Relaxed structures from a DFT study of W on Si's site at the perfect screw dislocation in Si (Fd-3m)

They can include metastable forms and reference structures, such as a clean host or a free molecule. Learned potentials proposed many of the starting structures, and made any amorphous part.

The defect in the dipole's cell (Si575W), relaxed in r2SCAN:
576
Lattice="20.3435 -18.8596 1.9249 19.8426 18.8596 -1.9245 0 0 15.3992" pbc="T T T"
Si 28.887 9.811 -0.947
Si 13.283 8.97 -0.688
Si 26.656 9.063 -0.714
Si 13.283 6.613 -0.622
Si 24.41 13.006 -0.57
Si 17.767 5.879 -0.451
Si 24.448 5.917 -0.502
Si 19.973 9.041 -0.485
Si 15.5 9.783 -0.55
Si 22.195 9.842 -0.523
Si 15.494 12.144 -0.526
Si 22.186 12.201 -0.482
Si 24.475 3.561 -0.365
Si 19.987 6.683 -0.435
Si 17.714 12.941 -0.449
Si 22.255 2.762 -0.277
Si 17.799 3.524 -0.309
Si 17.689 15.298 -0.329
Si 19.904 16.106 -0.303
Si 19.843 18.459 -0.068
Si 13.571 -0.454 0.049
Si 15.736 0.363 -0.024
Si 39.048 0.385 -0.014
Si 26.637 -0.399 0.052
Si 5.596 0.439 0.072
Si 31.472 2.875 0.109
Si 5.492 2.784 0.347
Si 34.598 3.436 0.29
Si 24.634 -3.518 0.408
Si 13.503 -2.815 0.357
Si 28.745 0.482 0.361
Si 11.317 -3.705 0.641
Si 26.851 -2.717 0.557
Si 7.724 3.508 0.602
Si 11.302 -6.025 0.716
Si 7.716 5.884 0.698
Si 29.14 -6.667 0.842
Si 29.978 6.653 0.887
Si 29.992 9.016 0.935
Si 9.051 -6.69 1.047
Si 9.93 6.655 1.049
Si 9.927 9.02 0.971
Si 31.353 -5.89 1.183
Si 27.734 5.974 1.226
Si 12.162 9.768 1.191
Si 31.331 -3.512 1.271
Si 12.212 2.678 1.349
Si 27.704 3.649 1.344
Si 14.414 5.847 1.35
Si 25.545 9.844 1.256
Si 25.542 12.21 1.307
Si 6.763 -2.667 1.375
Si 16.636 6.65 1.447
Si 23.328 6.703 1.43
Si 16.624 9.009 1.391
Si 23.317 9.061 1.387
Si 18.846 9.81 1.437
Si 14.363 12.952 1.373
Si 4.543 -3.49 1.496
Si 33.541 -2.717 1.481
Si 14.432 3.488 1.498
Si 21.108 5.902 1.499
Si 18.833 12.167 1.471
Si 21.053 12.967 1.464
Si 10.288 -0.552 1.6
Si 25.532 2.776 1.591
Si 21.138 3.545 1.636
Si 21.025 15.321 1.592
Si 33.382 -0.341 1.722
Si 18.924 2.736 1.651
Si 23.317 -0.394 1.944
Si 2.193 0.414 1.891
Si 12.406 0.353 1.883
Si 18.988 0.384 1.916
Si 25.478 0.416 1.882
Si 35.646 0.37 1.864
Si 16.781 -0.434 1.959
Si 6.679 -0.341 2.018
Si 19.153 -16.123 2.141
Si 21.368 -15.308 2.18
Si 21.268 -3.549 2.215
Si 16.828 -2.789 2.187
Si 21.352 -12.954 2.315
Si 16.862 -12.237 2.32
Si 19.08 -6.71 2.334
Si 21.298 -5.903 2.348
Si 14.616 -3.596 2.287
Si 23.477 -2.736 2.267
Si 35.597 2.709 2.254
Si 4.364 3.573 2.27
Si 14.623 -13.037 2.421
Si 23.57 -12.15 2.397
Si 16.863 -9.877 2.409
Si 23.565 -9.793 2.433
Si 19.088 -9.067 2.366
Si 14.625 -5.954 2.415
Si 25.786 -6.632 2.517
Si 10.153 -2.776 2.509
Si 31.036 3.495 2.498
Si 12.382 -9.098 2.644
Si 25.784 -8.986 2.576
Si 12.407 -6.746 2.63
Si 28.029 -3.499 2.598
Si 8.824 2.867 2.647
Si 28.022 -5.866 2.709
Si 31.109 5.844 2.735
Si 8.713 0.561 2.925
Si 28.773 0.555 2.869
Si 28.881 9.825 2.917
Si 7.931 -5.87 3.039
Si 11.066 5.851 3.042
Si 32.502 -6.738 3.103
Si 7.944 -3.501 3.152
Si 30.237 -2.767 3.23
Si 28.855 2.865 3.192
Si 11.071 3.484 3.182
Si 13.29 6.639 3.233
Si 26.645 6.712 3.2
Si 13.279 9.003 3.166
Si 26.652 9.069 3.168
Si 15.501 9.798 3.294
Si 22.192 9.836 3.325
Si 15.486 12.16 3.312
Si 24.406 12.995 3.27
Si 34.679 -3.538 3.404
Si 17.761 5.872 3.397
Si 24.427 5.926 3.364
Si 19.981 6.677 3.413
Si 19.97 9.034 3.362
Si 22.184 12.194 3.365
Si 17.71 12.95 3.399
Si 36.905 -2.769 3.527
Si 3.393 -2.721 3.475
Si 15.572 2.699 3.481
Si 17.789 3.515 3.539
Si 24.439 3.571 3.508
Si 17.682 15.308 3.517
Si 19.899 16.108 3.546
Si 22.235 2.763 3.596
Si 36.848 -0.414 3.741
Si 3.243 -0.38 3.804
Si 26.747 -0.353 3.756
Si 15.608 0.355 3.834
Si 32.471 0.379 3.83
Si 39.064 0.388 3.803
Si 19.828 18.458 3.797
Si 13.382 -0.461 3.93
Si 20.093 -0.406 3.873
Si 5.409 0.434 3.887
Si 22.28 0.411 3.856
Si 22.496 -16.095 4.078
Si 17.995 -15.341 4.082
Si 17.945 -3.575 4.127
Si 20.155 -2.759 4.111
Si 17.987 -12.988 4.236
Si 20.216 -12.185 4.24
Si 13.488 -2.807 4.206
Si 30.368 -0.55 4.159
Si 5.484 2.793 4.191
Si 34.467 3.503 4.229
Si 24.692 -12.933 4.323
Si 20.213 -9.828 4.294
Si 22.437 -9.024 4.342
Si 15.749 -6.735 4.327
Si 22.431 -6.665 4.297
Si 17.966 -5.931 4.253
Si 24.626 -3.497 4.254
Si 32.243 2.699 4.315
Si 13.505 -12.259 4.407
Si 15.747 -9.093 4.351
Si 24.653 -5.858 4.398
Si 26.843 -2.678 4.38
Si 26.914 -12.151 4.5
Si 13.531 -9.904 4.499
Si 26.912 -9.796 4.516
Si 11.256 -3.528 4.456
Si 7.667 3.685 4.484
Si 11.259 -5.903 4.556
Si 7.678 6.004 4.561
Si 29.145 -6.685 4.697
Si 30.005 6.662 4.72
Si 29.14 -9.043 4.766
Si 9.932 9.026 4.822
Si 30.01 9.02 4.783
Si 9.044 -6.671 4.907
Si 9.929 6.668 4.893
Si 31.396 -6.018 5.018
Si 31.404 -3.698 5.091
Si 27.793 5.888 5.078
Si 12.16 9.78 5.069
Si 25.527 9.871 5.11
Si 6.771 -2.7 5.196
Si 12.225 2.649 5.229
Si 27.781 3.515 5.213
Si 14.417 5.835 5.199
Si 16.624 9.012 5.238
Si 23.309 9.065 5.242
Si 25.527 12.224 5.163
Si 14.378 12.922 5.244
Si 4.548 -3.506 5.333
Si 16.638 6.649 5.298
Si 23.313 6.708 5.29
Si 18.849 9.809 5.286
Si 18.837 12.168 5.316
Si 21.06 12.97 5.313
Si 33.586 -2.795 5.36
Si 8.693 0.53 5.446
Si 25.562 2.783 5.438
Si 14.445 3.472 5.354
Si 21.096 5.907 5.355
Si 21.033 15.328 5.438
Si 18.91 2.738 5.504
Si 21.119 3.552 5.497
Si 6.573 -0.374 5.723
Si 33.649 -0.436 5.658
Si 18.965 0.385 5.745
Si 25.675 0.437 5.696
Si 35.819 0.364 5.736
Si 16.777 -0.435 5.765
Si 23.453 -0.378 5.784
Si 2.195 0.412 5.784
Si 12.305 0.322 5.878
Si 19.143 -16.122 5.974
Si 21.365 -15.315 6.014
Si 16.822 -2.787 6.028
Si 14.612 -3.597 6.133
Si 21.283 -3.534 6.069
Si 23.498 -2.721 6.126
Si 35.666 2.704 6.057
Si 4.368 3.572 6.115
Si 21.349 -12.96 6.153
Si 16.875 -12.214 6.194
Si 23.571 -12.157 6.241
Si 19.095 -9.053 6.221
Si 19.088 -6.697 6.187
Si 21.308 -5.89 6.2
Si 14.649 -13.004 6.293
Si 16.873 -9.858 6.26
Si 23.564 -9.801 6.28
Si 14.627 -5.952 6.255
Si 12.398 -9.093 6.442
Si 25.791 -9.018 6.417
Si 12.405 -6.735 6.429
Si 25.783 -6.656 6.359
Si 28.004 -3.504 6.417
Si 8.829 2.754 6.353
Si 31.121 3.483 6.416
Si 28.008 -5.87 6.55
Si 10.162 -2.884 6.503
Si 31.133 5.849 6.57
Si 30.359 -0.577 6.672
Si 10.268 -0.578 6.778
Si 28.887 9.816 6.762
Si 7.914 -5.865 6.901
Si 30.253 -2.884 6.937
Si 11.048 5.846 6.885
Si 32.501 -6.724 7.004
Si 7.914 -3.499 7.032
Si 11.036 3.478 7.003
Si 26.656 6.726 7.004
Si 13.285 8.968 7.011
Si 26.654 9.074 6.991
Si 28.925 2.768 7.133
Si 13.284 6.612 7.077
Si 24.41 13.005 7.135
Si 24.443 5.926 7.204
Si 19.973 9.042 7.219
Si 15.502 9.781 7.15
Si 22.196 9.842 7.184
Si 15.497 12.141 7.177
Si 22.185 12.202 7.221
Si 34.704 -3.584 7.282
Si 3.411 -2.724 7.318
Si 15.593 2.709 7.346
Si 17.77 5.882 7.254
Si 19.991 6.685 7.276
Si 17.718 12.935 7.251
Si 36.916 -2.781 7.393
Si 22.246 2.767 7.44
Si 17.805 3.527 7.403
Si 24.458 3.571 7.359
Si 17.695 15.29 7.371
Si 19.908 16.102 7.397
Si 32.401 0.328 7.546
Si 36.877 -0.431 7.646
Si 19.849 18.453 7.634
Si 3.369 -0.379 7.663
Si 20.08 -0.402 7.699
Si 26.666 -0.371 7.734
Si 15.737 0.365 7.679
Si 22.286 0.413 7.659
Si 39.069 0.38 7.678
Si 13.572 -0.453 7.751
Si 5.595 0.437 7.769
Si 22.5 -16.093 7.921
Si 18.037 -15.337 7.938
Si 17.94 -3.565 7.974
Si 20.151 -2.753 7.956
Si 28.786 0.537 8.01
Si 5.493 2.783 8.038
Si 34.534 3.474 8.042
Si 18.016 -12.985 8.088
Si 20.235 -12.179 8.088
Si 20.224 -9.824 8.141
Si 22.436 -6.664 8.146
Si 17.963 -5.921 8.101
Si 24.643 -3.505 8.104
Si 13.503 -2.813 8.058
Si 24.697 -12.932 8.175
Si 15.749 -9.082 8.202
Si 22.444 -9.02 8.189
Si 15.745 -6.725 8.176
Si 24.659 -5.864 8.244
Si 32.316 2.652 8.192
Si 13.518 -12.226 8.262
Si 13.521 -9.864 8.342
Si 11.318 -3.703 8.341
Si 26.864 -2.697 8.251
Si 7.724 3.508 8.297
Si 26.911 -12.13 8.394
Si 26.91 -9.779 8.392
Si 11.303 -6.022 8.416
Si 7.715 5.882 8.395
Si 29.144 -6.67 8.541
Si 29.146 -9.034 8.617
Si 30.028 6.664 8.575
Si 30.026 9.023 8.633
Si 9.929 6.652 8.747
Si 9.926 9.017 8.67
Si 9.052 -6.686 8.752
Si 31.359 -5.9 8.884
Si 27.779 6.002 8.912
Si 12.161 9.762 8.892
Si 31.352 -3.525 8.978
Si 27.792 3.685 9.026
Si 25.551 9.841 8.967
Si 25.545 12.208 9.013
Si 6.761 -2.669 9.077
Si 12.209 2.678 9.05
Si 14.413 5.847 9.052
Si 16.634 6.651 9.15
Si 23.349 6.702 9.149
Si 16.623 9.009 9.094
Si 23.323 9.06 9.095
Si 18.845 9.81 9.141
Si 14.372 12.925 9.091
Si 4.541 -3.49 9.198
Si 33.585 -2.798 9.212
Si 14.429 3.488 9.2
Si 21.123 5.904 9.211
Si 18.833 12.166 9.175
Si 21.052 12.968 9.168
Si 10.286 -0.551 9.3
Si 25.6 2.795 9.283
Si 21.023 15.322 9.297
Si 18.939 2.741 9.365
Si 21.16 3.548 9.362
Si 33.482 -0.456 9.487
Si 23.341 -0.38 9.639
Si 2.197 0.412 9.591
Si 12.405 0.353 9.584
Si 18.993 0.388 9.62
Si 25.508 0.434 9.573
Si 35.711 0.358 9.574
Si 16.786 -0.429 9.662
Si 6.675 -0.342 9.72
Si 19.198 -16.127 9.808
Si 21.398 -15.305 9.859
Si 21.278 -3.538 9.913
Si 16.832 -2.782 9.887
Si 35.762 2.713 9.855
Si 21.367 -12.95 9.999
Si 16.893 -12.217 10.038
Si 19.089 -6.699 10.032
Si 21.307 -5.893 10.047
Si 14.62 -3.588 9.988
Si 23.489 -2.723 9.964
Si 4.374 3.573 9.965
Si 14.672 -13.024 10.118
Si 23.58 -12.146 10.088
Si 16.881 -9.86 10.104
Si 23.57 -9.789 10.13
Si 19.101 -9.055 10.067
Si 14.631 -5.944 10.114
Si 25.791 -6.627 10.214
Si 10.152 -2.775 10.209
Si 12.413 -9.088 10.316
Si 25.788 -8.982 10.273
Si 12.417 -6.741 10.326
Si 28.042 -3.493 10.29
Si 8.817 2.867 10.348
Si 31.218 3.472 10.279
Si 28.027 -5.861 10.404
Si 31.176 5.833 10.416
Si 28.807 0.57 10.527
Si 8.709 0.561 10.625
Si 28.902 9.812 10.619
Si 7.934 -5.873 10.745
Si 11.062 5.85 10.743
Si 32.505 -6.747 10.807
Si 7.945 -3.502 10.855
Si 30.251 -2.763 10.921
Si 28.978 2.868 10.861
Si 11.064 3.483 10.882
Si 13.286 6.638 10.934
Si 26.715 6.698 10.921
Si 13.276 9.001 10.869
Si 26.674 9.059 10.873
Si 15.501 9.79 11.002
Si 22.193 9.836 11.028
Si 15.489 12.148 11.029
Si 24.407 12.996 10.972
Si 34.696 -3.576 11.143
Si 17.762 5.873 11.098
Si 24.482 5.922 11.075
Si 19.983 6.678 11.115
Si 19.97 9.035 11.065
Si 22.184 12.194 11.067
Si 17.71 12.946 11.106
Si 36.916 -2.788 11.235
Si 3.391 -2.721 11.179
Si 15.57 2.699 11.181
Si 17.787 3.515 11.241
Si 24.541 3.569 11.238
Si 17.683 15.303 11.23
Si 22.304 2.771 11.311
Si 19.898 16.107 11.255
Si 26.777 -0.338 11.442
Si 3.24 -0.38 11.509
Si 36.866 -0.438 11.458
Si 15.607 0.356 11.535
Si 32.516 0.372 11.523
Si 39.078 0.377 11.513
Si 19.827 18.457 11.512
Si 13.382 -0.46 11.631
Si 20.11 -0.398 11.572
Si 5.406 0.434 11.59
Si 22.304 0.418 11.556
Si 22.511 -16.097 11.768
Si 18.111 -15.34 11.763
Si 17.954 -3.567 11.826
Si 20.166 -2.751 11.81
Si 30.39 -0.538 11.829
Si 34.625 3.469 11.814
Si 18.054 -12.989 11.919
Si 20.26 -12.172 11.934
Si 24.637 -3.486 11.949
Si 13.489 -2.805 11.906
Si 5.477 2.793 11.896
Si 24.694 -12.933 12.02
Si 20.229 -9.818 11.992
Si 15.763 -9.082 12.047
Si 22.449 -9.014 12.041
Si 15.758 -6.726 12.024
Si 22.44 -6.656 11.996
Si 17.975 -5.922 11.951
Si 13.547 -12.242 12.081
Si 24.661 -5.849 12.096
Si 26.856 -2.668 12.07
Si 32.459 2.684 12.055
Si 26.916 -12.151 12.198
Si 13.548 -9.89 12.186
Si 26.912 -9.796 12.215
Si 11.257 -3.528 12.156
Si 7.661 3.685 12.187
Si 11.263 -5.903 12.251
Si 7.673 6.004 12.263
Si 29.143 -6.684 12.395
Si 29.14 -9.043 12.465
Si 30.112 6.625 12.458
Si 9.929 9.028 12.522
Si 30.03 8.997 12.487
Si 9.053 -6.679 12.611
Si 9.925 6.669 12.594
Si 31.395 -6.019 12.716
Si 31.401 -3.7 12.79
Si 27.879 5.861 12.811
Si 12.157 9.782 12.77
Si 25.534 9.866 12.806
Si 6.77 -2.698 12.896
Si 12.219 2.649 12.928
Si 14.412 5.834 12.898
Si 16.624 9.007 12.942
Si 23.315 9.062 12.939
Si 25.53 12.22 12.861
Si 14.37 12.932 12.949
Si 4.549 -3.506 13.035
Si 28.015 3.486 12.99
Si 21.106 5.905 13.049
Si 16.634 6.646 12.998
Si 23.328 6.704 12.983
Si 18.847 9.809 12.987
Si 18.837 12.167 13.019
Si 21.059 12.972 13.014
Si 33.574 -2.781 13.072
Si 8.691 0.531 13.147
Si 14.438 3.471 13.052
Si 21.034 15.329 13.142
Si 18.918 2.737 13.197
Si 25.718 2.788 13.173
Si 21.133 3.55 13.186
Si 6.572 -0.373 13.425
Si 33.598 -0.415 13.401
Si 35.793 0.343 13.43
Si 18.97 0.385 13.441
Si 25.71 0.438 13.399
Si 16.78 -0.435 13.462
Si 23.476 -0.368 13.482
Si 2.193 0.412 13.492
Si 12.303 0.323 13.577
Si 19.203 -16.131 13.668
Si 21.405 -15.317 13.717
Si 16.824 -2.786 13.726
Si 35.747 2.685 13.725
Si 14.614 -3.596 13.832
Si 21.292 -3.527 13.768
Si 23.51 -2.714 13.824
Si 4.363 3.572 13.828
Si 14.742 -12.998 13.919
Si 21.365 -12.961 13.856
Si 16.955 -12.215 13.872
Si 23.581 -12.157 13.943
Si 19.105 -9.049 13.92
Si 19.094 -6.693 13.885
Si 21.314 -5.885 13.899
Si 16.884 -9.858 13.954
Si 23.566 -9.801 13.981
Si 14.631 -5.951 13.953
Si 12.4 -9.088 14.122
Si 25.792 -9.02 14.118
Si 12.408 -6.729 14.128
Si 25.78 -6.66 14.059
Si 27.989 -3.512 14.114
Si 8.826 2.754 14.054
W 33.019 4.24 14.092
Si 28.001 -5.874 14.248
Si 10.162 -2.885 14.202
Si 30.301 -0.596 14.35
Si 31.152 5.736 14.369
Si 10.267 -0.579 14.477
Si 7.916 -5.866 14.596
Si 30.231 -2.896 14.625
Si 11.046 5.847 14.585
Si 32.496 -6.722 14.705
Si 7.915 -3.5 14.73
Si 11.034 3.479 14.704
Si 26.668 6.712 14.697
Si 34.686 -3.569 14.989
Si 3.411 -2.722 15.019
Si 15.588 2.707 15.038
Si 29.064 2.725 15.041
Si 36.902 -2.773 15.097
Si 32.24 0.495 15.184
Si 3.37 -0.378 15.367
Si 20.08 -0.406 15.395
Si 36.85 -0.419 15.351
Si 22.288 0.408 15.354
Si 22.495 -16.094 15.643
Si 18.094 -15.331 15.616
Si 17.938 -3.57 15.673
Si 20.151 -2.758 15.654
Si 18.036 -12.988 15.789
Si 20.248 -12.179 15.792
Si 20.224 -9.826 15.843
Si 22.432 -6.669 15.847
Si 17.961 -5.93 15.801
Si 24.695 -12.932 15.883
Si 13.656 -12.173 15.865
Si 15.748 -9.099 15.9
Si 22.444 -9.023 15.89
Si 15.738 -6.734 15.876
Si 24.653 -5.873 15.944
Si 26.909 -12.13 16.099
Si 13.488 -9.828 16.052
Si 26.909 -9.779 16.094
Si 29.144 -9.031 16.318
